Calculated properties

## MgCu2-type ZrZn$_2$, Y replacing Zr (YZr), substitution level 1/8
DFT-LDA results
N(E) within ~0.4 eV of E$_F$: 0.950 states/eV per atom